Calculated properties

| crystal | space group | case | method | result | experiment |
|---|---|---|---|---|---|
| WN | P-6m2 | on the lattice of TaN | PET-OMat-S (machine-learned potential) | elastic constant C44 52.46 GPa | - |
| rhombohedral Pb₂SeTe | R3̄m | - | SevenNet-0 (machine-learned potential) | elastic constant C44 32.44 GPa; Poisson's ratio (Hill average) 0.287; longitudinal speed of sound in a polycrystal 2.963 km/s; transverse speed of sound in a polycrystal 1.620 km/s; elastic Debye temperature 168.1 K | - |
| trigonal Cu₂ClBr | P3m1 | - | SevenNet-l3i5 (machine-learned potential) | elastic constant C44 8.97 GPa | - |
| trigonal Al₃AsBi₂ | P3m1 | - | DFT (LDA) | elastic constant C44 26.46 GPa; Poisson's ratio (Hill average) 0.267; longitudinal speed of sound in a polycrystal 4.026 km/s; transverse speed of sound in a polycrystal 2.270 km/s; elastic Debye temperature 248.1 K | - |
| Ti6VSiC4 | P-6m2 | - | SevenNet-l3i5 (machine-learned potential) | elastic constant C44 61.85 GPa; Poisson's ratio (Hill average) 0.301; longitudinal speed of sound in a polycrystal 7.769 km/s; transverse speed of sound in a polycrystal 4.143 km/s; elastic Debye temperature 597.6 K | - |
| Cd4S3Te | P3m1 | - | MACE-MPA-0 (machine-learned potential) | elastic constant C44 12.15 GPa; Poisson's ratio (Hill average) 0.359; longitudinal speed of sound in a polycrystal 3.564 km/s; transverse speed of sound in a polycrystal 1.672 km/s; elastic Debye temperature 182.9 K | - |
| cubic elemental rhodium | Fm3̄m | - | DFT-PBEsol | elastic constant C44 201.1 GPa; Poisson's ratio (Hill average) 0.259; longitudinal speed of sound in a polycrystal 6.336 km/s; transverse speed of sound in a polycrystal 3.612 km/s; elastic Debye temperature 500.8 K | C44 = 184 GPa (fcc, 300 K), Poisson's ratio = 0.27, longitudinal speed of sound = 6190 m/s, transverse speed of sound = 3470 m/s, Debye temperature = 480 K (0 K) |
| AuIn2 | Fm-3m | - | DFT-PBEsol | elastic constant C44 24.71 GPa; Drude plasma energy (mean over directions) 7.390 eV; resistivity times mean free path, ρλ (mean over directions) 11.17 10⁻¹⁶ Ω m²; Poisson's ratio (Hill average) 0.359; longitudinal speed of sound in a polycrystal 3.135 km/s; transverse speed of sound in a polycrystal 1.472 km/s | - |
| SnSi5 | P3m1 | - | DFT-PBEsol | elastic constant C44 43.68 GPa; Poisson's ratio (Hill average) 0.263; Vickers hardness (empirical estimate) 6.693 GPa; longitudinal speed of sound in a polycrystal 6.530 km/s; transverse speed of sound in a polycrystal 3.703 km/s; elastic Debye temperature 436.2 K | - |
| hexagonal Al₂TiAg | P6̄m2 | - | PET-OMat-S (machine-learned potential) | elastic constant C44 69.90 GPa; Poisson's ratio (Hill average) 0.281; longitudinal speed of sound in a polycrystal 5.891 km/s; transverse speed of sound in a polycrystal 3.248 km/s; elastic Debye temperature 422.1 K | - |
| HfNiSi2 | P4/mmm | - | PET-OMat-S (machine-learned potential) | elastic constant C44 60.45 GPa; Poisson's ratio (Hill average) 0.322; longitudinal speed of sound in a polycrystal 4.925 km/s; transverse speed of sound in a polycrystal 2.522 km/s; elastic Debye temperature 346.2 K | - |
| tetragonal Ru₂NbTa | P4/mmm | - | PET-OMat-S (machine-learned potential) | elastic constant C44 68.91 GPa | - |